Calculated properties

crystal, space group, case, theory, net spin moment [μ_B/atom]
TiFePb, "P-62m, #189", P = 2 GPa, GGA-PBEsol, 0.5